Calculated properties

Ga2AlB3 [P-1] by r²SCAN → formation energy 0.06 eV per atom
C3O6 [P41212] by optB86b-vdW → formation energy -1.15 eV per atom
ScAlTiO5 [P2_1/c] by r²SCAN → formation energy -3.46 eV per atom
FeAu2 [I4/mmm] by r²SCAN → formation energy 0.05 eV per atom
Ge3N4 [P31c] by r²SCAN → formation energy -0.16 eV per atom [expt.: Ge3N4 (phase not stated): formation enthalpy -65.27 kJ/mol (298 K)]
V12Fe5B2 [Cmmm] by r²SCAN → formation energy -0.25 eV per atom
TaN2 [C2/m], no spin by r²SCAN → formation energy -1.02 eV per atom
CoMnFeCrN4 [Pc] by r²SCAN → formation energy -0.30 eV per atom
Cm6NiSbAs [P-6] by r²SCAN → formation energy -0.70 eV per atom
LiFe6Ge4 [R-3m] by r²SCAN → formation energy -0.11 eV per atom
NiCl2 [Pbcn] by r²SCAN+U → formation energy -0.96 eV per atom [expt.: NiCl2 (R-3m): formation enthalpy -75.5 kcal/mol (298 K)]
Ca3Sb2S3 [P4/nmm] by r²SCAN → formation energy -1.73 eV per atom
V2WO7 [P-1] by r²SCAN+U+rVV10 → formation energy -2.27 eV per atom
YNi2C2 [Cm] by r²SCAN → formation energy -0.29 eV per atom
CaFeIn [I4/mmm] by r²SCAN → formation energy -0.03 eV per atom
GdO [P-3m1] by r²SCAN → formation energy -3.03 eV per atom